According to DFT-LDA, the (110) surface of B2 FeCo (Pm-3m) (8.0 Å film) has a work function φ of 4.57 eV.
At the r²SCAN level, the (10-10) surface of YAuSn (P63mc) (4.1 Å film) shows a work function φ of 4.41 eV.
According to PBE+D3(BJ), a 2D form of HfSeTe (P3m1) (layer count 1) has a work function φ of 4.72 eV.
At the revPBE level, a (111) film of Cu (about 10 Å thick, with Ir for the outermost Cu) shows a work function φ of 5.61 eV.
According to r²SCAN, the (10-10) surface of AgZn2 (P63/mmc) (4.4 Å film) (remark: doubtful) has a work function φ of 4.33 eV.
At the GGA-PBEsol level, the (110) surface of Co (Fm-3m) (6.1 Å film) shows a work function φ of 4.62 eV. Measurements on Co (fcc, Fm-3m) find a work function of 5 eV.
According to DFT-LDA, ordered Zr0.5Ti0.5Si(100) (Pmn21) (3.7 Å thick film) has a work function φ of 4.28 eV.
According to DFT-LDA, the (010) surface of zirconium phosphide ZrP2 (Pnma) (7.0 Å thick film) has a work function φ of 4.80 eV.
According to GGA-PBE, a (001) slab of Al-Cu compound AlCu (~13 Å thick, indexed on the ordered crystal's axes, outermost Cu replaced by Ag) has a work function φ of 4.05 eV.
According to DFT-LDA, ordered W0.5Mo0.5(010) (Imma) (8.9 Å thick film) has a work function φ of 4.60 eV.
According to GGA-PBEsol, a 2D form of vanadium chromium bromide VCrBr6 has a work function φ of 5.53 eV.
According to GGA-PBE, a (0001) film of Pt2Ni (about 13 Å thick ({111} on the underlying cubic axes), with Ir for the outermost Pt) has a work function φ of 5.51 eV.